Simulation summary

| formula | symmetry | system | functional | electron affinity [eV] |
|---|---|---|---|---|
| Hg2SSe | Cm | (010) surface, 6.4 Å film | PBE | 4.36 |
| lanthanum yttrium oxide | P3m1 | (112̄0) surface, 5.7 Å film | PBE | 1.40 |
| GaInNAs | P3m1 | (112̄0) surface, 3.7 Å film | LDA | 3.86 |
| Co₂Zr₂PSb | R3m | (112̄0) surface, 4.2 Å film | PBEsol | 3.17 |